Computed values

Calculations on Cu-site Nb at the energy barrier top for 1/6[11-2] shear on (111) in Cu (Fm-3m) with PBEsol on r2SCAN geometries (remark: not checked against measurements) yield a segregation energy at the site closest to the fault plane (negative = bound) of -0.062 eV. Calculations on hcp Mg with RPBE + Boltzmann transport yield an electron-phonon resistivity at 673 K along [100] of 10.2 μΩ·cm, a phonon-limited electrical resistivity along c at 673 K of 8.54 μΩ·cm and a direction-averaged phonon-limited resistivity at 673 K of 9.58 μΩ·cm. Calculations on the Ne–Hf pair (neutral atoms, isolated) (lowest electronic state found) with scalar-relativistic r2SCAN yield an excitation energy from the lowest to the next electron configuration found at 2 Å of 0.04 eV, an excitation energy from the lowest to the next electron configuration found at 2.2 Å of 0.02 eV, an excitation energy from the lowest to the next electron configuration found at 2.4 Å of 0.02 eV, an excitation energy from the lowest to the next electron configuration found at 2.6 Å of 0.02 eV, an excitation energy from the lowest to the next electron configuration found at 2.8 Å of 0.01 eV and an excitation energy from the lowest to the next electron configuration found at 3 Å of 0.01 eV. Calculations on the gas-phase reaction SiFI3 → SiFI2 + I with a collision-limit estimate on PBE0-D3(BJ) with Lindemann falloff (remark: not checked against measurements) yield a lg(k_upper / s⁻¹) at 300 °C, 100 Pa of N₂ of -10.2. With HSE06 ΔSCF on r2SCAN+rVV10 geometries, we obtain for a Zr atom (in C7H12NOZr; bonded to O, N and 5 C, and to O of the surface) of the adsorbed product of the step O-Zr(C5H5)(NMe2)2* + H2O → O-Zr(C5H5)(NMe2)(OH)* + HNMe2 (earlier: ZrCp(NMe2)3 binds at O-H and loses NMe2 as HNMe2) on α-cristobalite SiO2(101) with 4.9 single silanols per nm² (coverage 0.61 per nm²) (remark: not checked against measurements; the product may have lower forms; less sure for a transition metal in a compound) a core-level Zr 3d5/2 binding-energy shift (relative to Zr bonded to 3 N and 5 C in gaseous ZrCp(NMe2)3) of 1.41 eV. With rev-vdW-DF2, we obtain for the band of the bend of OH bonded to three In (the higher in wavenumber of 2 such; one mode per cell) at the reacting site after the step O-H* + HfCl4 → O-HfCl3* + HCl on (111)-oriented bixbyite In₂O₃ with a hydroxylated surface (bridging OH: 3.4 nm⁻²) (1.8 nm² cell) (remark: not checked against measurements; noisy force constants; the product may have lower forms) an IR intensity per cell with the field normal to the surface of 18 km/mol. With transition-state theory on optB88-vdW//r2SCAN+rVV10, we obtain for the reaction O-H* + HfCl4 → O-HfCl3* + HCl at a full inhibitor layer of butylamine (bound by BuNH2 + OH* → C4H10N* + H2O; 4.2 per nm²) on a-HfO₂ with a surface OH coverage of 6.7 per nm² (1.19 nm² cell, gas at 10 Pa) (remark: not checked against measurements; from a constrained structure, not a true saddle; one patch of a glass that a learned potential made; the top may be a constrained point on the way into the layer; with estimated vibrations) a base-10 logarithm of the per-site net rate in s⁻¹ at 150 °C, assuming no competing reactions of 1.1, a base-10 logarithm of the per-site net rate in s⁻¹ at 250 °C, assuming no competing reactions of 0.6 and a base-10 logarithm of the per-site net rate in s⁻¹ at 350 °C, assuming no competing reactions of 0.3. Calculations on an H atom (nearest O at 0.996 and 2.70 Å; its O has Ga at 1.91 Å (which has 5 O), Ga at 2.02 Å (6 O), Ga at 2.33 Å (5 O)) at interstitial H (charge 0; as a hydroxyl; nearest metals Ga at 2.1 Å, Ga at 2.5 Å, Ga at 2.6 Å, Ga at 3.0 Å and Ga at 3.0 Å) in amorphous form of Ga₂O₃ with LAK on r2SCAN geometries (remark: not checked against measurements; a learned potential made the glass; it may ionize in a larger cell; this form is never the stable one in HSE06) yield a ¹H Fermi contact hyperfine coupling of -8.3 MHz, a smallest-magnitude eigenvalue of the ¹H hyperfine matrix of -31.3 MHz, a ¹H A-tensor principal value (middle by absolute value) of -35.0 MHz and a ¹H hyperfine interaction along the principal axis of strongest coupling of 41.5 MHz. Calculations on an H atom (neighbours Zn at 1.73 Å (which has 3 O), In at 1.90 Å (4 O); nearest O at 2.63 and 2.94 Å) at an O vacancy holding one H (charge +1; as H on metal; the missing O was bonded to 1 In, 1 Ga and 1 Zn; nearest metals In at 2.1 Å, Zn at 2.4 Å, Ga at 3.3 Å, In at 3.5 Å and Zn at 3.7 Å) in amorphous InGaZnO4 of low density (5.24 g/cm³) with HSE06 on r2SCAN geometries (remark: such values missed their lab check, which had only other elements; a learned potential made the glass; includes a lasting rearrangement of the glass) yield a ²H NMR quadrupolar coupling parameter C_Q of 0.051 MHz and an EFG asymmetry parameter η of 0.44. With PBEsol (partly with r2SCAN force constants) + T-matrix and Boltzmann transport, we obtain for a Mg interstitial defect in zinc-blende AsB (charge +2, no free-carrier scattering) (remark: the same calculation in r2SCAN missed its lab check on dopants that give free carriers; from a small supercell, whose images affect the defect strongly) a defect concentration giving ΔκL/κL,0 = −10% at 300 K of 4.9e+17 cm^-3 and a defect concentration giving ΔκL/κL,0 = −50% at 300 K of 5.7e+18 cm^-3. Calculations on the (110) face of AlCu (C2/m) (outer planes as cut: Cu/Cu/Al/Cu at depths of 0.0/0.4/0.6/1.0 Å, axes: 12.1 × 4.1 × 6.9 Å) with rev-vdW-DF2 (remark: not checked against measurements) yield a workfunction of 4.62 eV. Calculations on one Cl2 molecule in organosilica glass (SiCOH) with Si:CH3 = 3:1 (model composition Si₃₀C₁₀O₅₅H₃₀) (at one cell's bottleneck, centred 1.67 Å from the nearest atom of the undisturbed glass, closest contact Cl to H 2.56 Å) with rev-vdW-DF2 on r2SCAN+rVV10 geometries (remark: not checked against measurements; the glass is a bond-switching model; the top is approximate, as no saddle converged) yield an overall permeation barrier along the optimal minimum-energy path (MEP) through the glass, referenced to the isolated gas species of -0.02 eV and an ETS − E_min for diffusion (TS: highest point of the easiest path through the glass, min: lowest-energy site) of 0.45 eV. Calculations on TaBe3 (R-3m) (r2SCAN structure) with LAK yield a (ρ₀λ)_a, constant mean free path of 17.3 ×10⁻¹⁶ Ω m², a resistivity–mean free path product for transport along c, constant-λ approximation of 20.7 ×10⁻¹⁶ Ω m² and a resistivity scaling figure of merit ρλ (constant-λ approximation, from orientation-averaged σ) of 18.3 ×10⁻¹⁶ Ω m². With PBE0-D3(BJ)//ωB97X-D3(BJ), we obtain for the gas-phase electron-impact dissociative ionization CBr₂ + e⁻ → Br⁺ + CBr + 2e⁻ a thermochemical threshold at 0 K of 14.50 eV. With GGA-PBEsol, we obtain for a random distribution of osmium vacancies in Al₃Os₂ (I4/mmm) (6.0 per 100 lattice sites, or 15% of the Os sites) a theoretical density of 9.93 g/cm³ and a ΔV/V0 vs. the defect-free crystal with equal site count (uncertainty ≥ 0.5 percentage points) of -0.8 %. With LDA, we obtain for an antiparallel bilayer of MoS2 in AbA BaB stacking (sites lettered from the bottom, anions in capitals) (remark: not checked against measurements) a VBM relative to the vacuum level above of -5.650 eV and a CBM energy referenced to the top-surface vacuum level of -4.480 eV.